First-principles data

We ran DFT-HSE06 on a Co atom occupying a Ga lattice site in hexagonal gallium(III) nitride (charge state -1, 3 unpaired electrons) and found that its distance from Co to N (the 3 nearest N) is 2.01 Å, its stretching force constant between Co and N (the 3 nearest N) is 6.1 eV/Å², its distance from Co to N (the 4th nearest N) is 2.03 Å and its stretching force constant between Co and N (the 4th nearest N) is 5.6 eV/Å².